Calculated properties

We ran r2SCAN + one-dimensional multiphonon theory with HSE06 coupling on a vacancy of In in bixbyite In2O3 (Ia-3) (on the In site with 6 O neighbours at a mean 2.19 Å, net spin 1 μB at charge 0 and 0 μB at charge -1) (remark: one charge is never the lowest (negative U); a lower electronic state was found; other routes probably dominate; such values missed their lab check badly, and real capture can be far faster) and found that its direct nonradiative multiphonon electron capture cross section at T = 300 K, initial charge state 0 is 1.5e-22 cm².
We ran LAK with a full core hole on r2SCAN geometries on an O atom (neighbours Ga at 1.90 Å (which has 5 O), In at 2.09 Å (6 O), In at 2.10 Å (5 O); 2.55 Å from the defect) at an O vacancy (charge +2; the missing O was bonded to 2 In and 1 Zn; nearest metals Zn at 2.1 Å, In at 2.2 Å, In at 2.4 Å, Ga at 3.1 Å and Ga at 3.4 Å) in amorphous InGaZnO4 (spectral broadening 1 eV, measured ZnO peak used as the energy calibration standard) (remark: such values missed their lab check; a learned potential made the glass) and found that its O K-edge absorption onset at a cross section of 0.25 Mb is 531.45 eV, its O K-edge XAS centroid (528–548 eV) is 538.23 eV, its location of the 1st of 3 maxima in the O K-edge absorption cross-section is 532.7 eV, its O K-edge NEXAFS peak energy (2nd peak out of 3) is 537.2 eV and its energy of the 3rd of 3 peaks in the O K-edge XAS spectrum is 540.0 eV.
We ran HSE06 (partly with r2SCAN force constants) + T-matrix and Boltzmann transport on a Zn_i center in 3C-CSi (q = +2, n_def = 1 × 10²⁰ cm⁻³, no scattering by free carriers) (remark: the same calculation in r2SCAN missed its lab check on dopants that give free carriers; the defect's scattering is probably a little low; may not be converged in the phonon mesh) and found that its relative reduction in κph (300 K) is 61 % and its additional thermal resistivity at 300 K is 2.9 m K/kW.
We ran ωB97M-V//PBE0-D3(BJ) on gaseous [Ir(CO)4]2 and found that its electronic ground-state spin multiplicity is 1.